First-principles data

## spinel ZnGa$_{2}$O$_{4}$, Cd$_{Zn}$ center, site fraction 1/8
r2SCAN results
unit-cell parameter a: 8.365 Å
average distance from the dopant site to its 4 nearest neighbors: 2.113 Å
volume change per atom: 1.324 %

## Ti$_{2}$Ag (I4/mmm, tetragonal), Re$_{Ti}$ center, site fraction 1/18
r2SCAN results
ΔE$_{sub}$: 0.74 eV

## (110) TaPd$_{2}$Cu surface (P4/mmm, tetragonal), thickness t = 6.0 Å
rev-vdW-DF2 results
remark: doubtful
near-Fermi-level density of states (DOS, window half-width ≈ 0.2 eV): 0.540 states/eV per atom

## Sb$_{2}$Se$_{2}$Te (R$\bar{3}$m, rhombohedral)
LDA results
calculated maximum gap around the Fermi energy: 0.312 eV
calculated energy of the lowest unoccupied state relative to the highest occupied state: 0.312 eV

## LaAuBi (P63/mmc)
r2SCAN results
unit-cell parameter a: 4.785 Å
lattice constant c: 17.34 Å

## Hf$_{2}$Pt$_{3}$S$_{7}$Se$_{3}$ (Cm, monoclinic), two-dimensional crystal, 2 layers thick
HSE06+D3(BJ) results
conduction-band effective mass: 0.46 m_e

## Ge$_{2}$Si$_{7}$C (Imm2, orthorhombic)
GFN1-xTB (tight binding) results
bulk elastic modulus: 99 GPa

## Lu$_{2}$SiGeO$_{7}$ (Cm, monoclinic)
PBEsol results
bulk elastic modulus: 142 GPa

## In4GaPSb4 (Cm), (010) surface, 4.5 Å film
PBEsol results
electron affinity χ: 3.78 eV

## (001) rock-salt YSe surface (Fm$\bar{3}$m, cubic), thickness t = 5.7 Å
LDA results
remark: doubtful: it includes the strain energy of another functional's geometry
surface energy γ: 0.66 J m-2

## (110) SrScAgSSe$_{2}$ surface (Cmcm, orthorhombic), thickness t = 3.8 Å
r2SCAN results
IP: 4.89 eV

## La$_{3}$GdCd$_{12}$ (P$\bar{6}$m2, hexagonal)
MACE-MPA-0 (machine-learned potential) results
E$_{f}$: -0.31 eV per atom